Calculated properties

At the r²SCAN level, HgAl$_{2}$Po$_{4}$ [I-4, #82] (+3% biaxial strain in the (001) plane) shows an energy relative to the unstrained structure of 5.706 meV/atom and an average in-plane stress (tensile positive) of 0.832 GPa. According to PET-MAD-S 1.6 (machine-learned potential), VPd7 [I4/mmm] (+1% biaxial strain in the (110) plane) has an energy relative to the unstrained structure of 2.718 meV/atom and an average in-plane stress (tensile positive) of 2.947 GPa. At the PBEsol level, tantala [Cmmm, #65] (+1.8% shear strain between [001] and [100]) shows an energy relative to the unstrained structure of 0.861 meV/atom and a stress in shear of 1.135 GPa. According to PET-OMat-S (machine-learned potential), Mn$_{3}$Sn$_{2}$ [Pnma, #62] (+3.6% shear strain between [100] and [010]) has an energy relative to the unstrained structure of 4.150 meV/atom and a stress in shear of 2.089 GPa.